Calculated properties

r²SCAN+rVV10 predicts that Pm-3m PrMg(100) covered by I4/mmm indium(101), lattice match 2 has an interfacial work of separation of 2.01 J/m2, a shortest distance across the interface of 3.20 Å and a Φ(In) − Φ(PrMg) of 1.48 eV.
r²SCAN+rVV10 predicts that Pnma nickel germanide (101) covered by Im-3m sodium(110), lattice match 4 has an interfacial work of separation of 1.50 J/m2, a shortest distance across the interface of 2.81 Å and a Φ(Na) − Φ(NiGe) of -2.04 eV.
r²SCAN+rVV10 predicts that I41/amd HfSiO4(100) on Immm Sr2PdO3(101) has an interfacial work of separation of 0.815 J/m2, a shortest distance across the interface of 1.92 Å and an interface dipole barrier of 2.88 eV.
r²SCAN+rVV10 gives R-3 CaSnO3(01-12) on Fm-3m CaF2(110) an interfacial work of separation of 1.09 J/m2, a shortest distance across the interface of 2.06 Å and an interface dipole barrier of 0.708 eV.
r²SCAN+rVV10 predicts that Pbca HfO2(011) on P63/mmc CuAlO2(11-20) has an interfacial work of separation of 2.06 J/m2, a shortest distance across the interface of 1.77 Å and an interface dipole barrier of 0.335 eV.
r²SCAN+rVV10 predicts that Fm-3m polonium dioxide (110) covered by F-43m lithium zinc phosphide (110) has an interfacial work of separation of 1.52 J/m2, a shortest distance across the interface of 1.85 Å and an interface dipole barrier of 0.665 eV.
r²SCAN+rVV10 gives Fm-3m magnesium silicide (110) covered by P42/nmc zirconia(100) an interfacial work of separation of 1.57 J/m2, a shortest distance across the interface of 1.94 Å and an interface dipole barrier of -1.86 eV.
r²SCAN+rVV10 gives Pnma NaMgF3(001) on R3c BiFeO3(11-20) an interfacial work of separation of 1.73 J/m2, a shortest distance across the interface of 1.99 Å and an interface dipole barrier of -0.835 eV.
r²SCAN+rVV10 predicts that Pm-3m barium stannate (100) covered by Fm-3m tin telluride (100) has an interfacial work of separation of 0.843 J/m2, a shortest distance across the interface of 2.29 Å and an interface dipole barrier of 0.614 eV.
r²SCAN+rVV10 predicts that Pnma NdBO3(101) on P42/nmc HfO2(001) has an interfacial work of separation of 1.70 J/m2, a shortest distance across the interface of 1.54 Å and an interface dipole barrier of -1.34 eV.
r²SCAN+rVV10 gives Pbam Bi2Al4O9(001) covered by Pm-3n Nb3Au(110) (remark: this method failed a lab check: work of separation) an interfacial work of separation of 2.83 J/m2.
r²SCAN+rVV10 predicts that P63/mmc ruthenium(10-11) covered by Pm-3m HoTl(110), lattice match 2 has an interfacial work of separation of 3.74 J/m2, a shortest distance across the interface of 2.65 Å and a Φ(HoTl) − Φ(Ru) of -1.21 eV.